With r²SCAN, we obtain for monoclinic NiRuSb$_6$ (space group #12) a n(Sb 5p) per atom summed over filled states of 3.2 and a centroid of the occupied Sb 5p PDOS (E$_F$ = 0) of -3.03 eV.
With r²SCAN, we obtain for CaLaIr2Al (space group Imm2) a n(La 5d) per atom summed over filled states of 2.3, a centroid of the occupied La 5d PDOS (E$_F$ = 0) of -2.60 eV, a n(La 4f) per atom summed over filled states of 0.2, a centroid of the occupied La 4f PDOS (E$_F$ = 0) of -1.90 eV, a n(Ir 5d) per atom summed over filled states of 8.3 and a centroid of the occupied Ir 5d PDOS (E$_F$ = 0) of -2.40 eV.
With r²SCAN, we obtain for triclinic Sc$_{11}$Nb$_3$O$_{24}$ (space group #1) a n(Sc 3d) per atom summed over filled states of 1.2, a band center ε_3d − E$_{VBM}$ of occupied Sc states of -2.44 eV, a n(Nb 4d) per atom summed over filled states of 2.5, a band center ε_4d − E$_{VBM}$ of occupied Nb states of -3.74 eV, a n(O 2p) per atom summed over filled states of 4.9 and a band center ε_2p − E$_{VBM}$ of occupied O states of -2.02 eV.
Calculations on Na4SrCl6 (space group Cmcm) with r²SCAN yield a n(Cl 3p) per atom summed over filled states of 5.8 and a band center ε_3p − E$_{VBM}$ of occupied Cl states of -0.98 eV.